Computed values

[r2SCAN+SOC] Li2InCl3 (space group Immm): directionally averaged hole effective mass (harmonic mean) = 0.754 m0
[r2SCAN+D3(BJ)] monoclinic HgTeSeS (space group C2/m, no. 12): directionally averaged hole effective mass (harmonic mean) = 0.741 m0, highest zone-center phonon frequency of the computed cell = 330.0 cm-1
[PBEsol] AgAuI2 (space group C2/m) (remark: doubtful): directionally averaged hole effective mass (harmonic mean) = 0.562 m0
[PBEsol+D3(BJ)] trigonal PbCdSTe (space group P3m1, no. 156): directionally averaged hole effective mass (harmonic mean) = 0.377 m0
[MS-PBEl] rhombohedral AuAlTe2 (space group R-3m, no. 166): directionally averaged hole effective mass (harmonic mean) = 0.395 m0
[rVV10] trigonal Bi2STeCl2 (space group P3m1, no. 156): directionally averaged hole effective mass (harmonic mean) = 1.248 m0, Hill-averaged shear modulus G_H = 12.97 GPa, aggregate Young's modulus Y (VRH) = 33.49 GPa, elastic stiffness coefficient c11 = 56.53 GPa, elastic stiffness coefficient c12 = 23.22 GPa
[PBEsol] rhombohedral Ba2PI (space group R-3m, no. 166): directionally averaged hole effective mass (harmonic mean) = 1.172 m0, Hill-averaged shear modulus G_H = 15.28 GPa, aggregate Young's modulus Y (VRH) = 38.90 GPa, elastic stiffness coefficient c11 = 51.72 GPa, elastic stiffness coefficient c12 = 16.72 GPa
[PBEsol] cubic CaIn2Se4 (space group Fd-3m, no. 227): directionally averaged hole effective mass (harmonic mean) = 0.739 m0, Hill-averaged shear modulus G_H = 9.08 GPa, aggregate Young's modulus Y (VRH) = 25.74 GPa, elastic stiffness coefficient c11 = 55.11 GPa, elastic stiffness coefficient c12 = 50.20 GPa
[r²SCAN] tetragonal ordered Mg0.2Cd0.8Se (space group I-4, no. 82): directionally averaged hole effective mass (harmonic mean) = 0.315 m0, highest zone-center phonon frequency of the computed cell = 275.4 cm-1
[r2SCAN+D3(BJ)-ATM] YLuTi2N2O4 (space group C2): directionally averaged hole effective mass (harmonic mean) = 0.956 m0, highest zone-center phonon frequency of the computed cell = 889.1 cm-1
[r2SCAN+D3(BJ)] tetragonal MgSc2SnN4 (space group I-42m, no. 121): directionally averaged hole effective mass (harmonic mean) = 1.622 m0
[PBEsol+U] rhombohedral ZnHfO3 (space group R3c, no. 161) (remark: doubtful): directionally averaged hole effective mass (harmonic mean) = 1.621 m0
[PBEsol] Ca4MgZnO6 (space group C2/m) (remark: doubtful): directionally averaged hole effective mass (harmonic mean) = 1.438 m0
[PBEsol] tetragonal SrCa2NSb (space group P4/mmm, no. 123) (remark: doubtful: the gap is so narrow that the bands may be inverted): directionally averaged hole effective mass (harmonic mean) = 0.122 m0
[mTASK] tetragonal ordered Sn0.5Si0.5S2 (space group I-4, no. 82): directionally averaged hole effective mass (harmonic mean) = 0.995 m0
[mTASK] triclinic Ag2HgBr2I2 (space group P1, no. 1): directionally averaged hole effective mass (harmonic mean) = 0.861 m0
[r²SCAN] Ca4AsS2Cl (space group I4/mmm): directionally averaged hole effective mass (harmonic mean) = 0.565 m0
[PBEsol] rhombohedral TlRhF6 (space group R-3, no. 148) (remark: doubtful): directionally averaged hole effective mass (harmonic mean) = 5.490 m0
[PBEsol] tetragonal B5N4Sb (space group I-4, no. 82): directionally averaged hole effective mass (harmonic mean) = 0.852 m0, Hill-averaged shear modulus G_H = 207.1 GPa, aggregate Young's modulus Y (VRH) = 484.6 GPa, elastic stiffness coefficient c11 = 503.3 GPa, elastic stiffness coefficient c12 = 77.58 GPa
[r²SCAN] Ca2Li2SeTeF2 (space group P4mm) (remark: doubtful): directionally averaged hole effective mass (harmonic mean) = 0.619 m0
[HSE06] BaSrTe2O8 (space group R-3) (remark: doubtful): directionally averaged hole effective mass (harmonic mean) = 3.166 m0
[PBEsol] monoclinic Ga2Al4PNAs4 (space group Cm, no. 8) (remark: doubtful: the gap is so narrow that the bands may be inverted): directionally averaged hole effective mass (harmonic mean) = 0.161 m0
[r2SCAN+D3(BJ)] rhombohedral ordered In0.8Ga0.2N (space group R-3m, no. 166) (remark: doubtful): directionally averaged hole effective mass (harmonic mean) = 0.612 m0
[r²SCAN] Al6As5N (space group P31m): directionally averaged hole effective mass (harmonic mean) = 0.340 m0, Hill-averaged shear modulus G_H = 50.51 GPa, aggregate Young's modulus Y (VRH) = 127.4 GPa, highest zone-center phonon frequency of the computed cell = 591.5 cm-1, alloy formation enthalpy from the P63mc parent compounds AlN and AlAs = 111.7 meV per atom, VRH Poisson's ratio = 0.261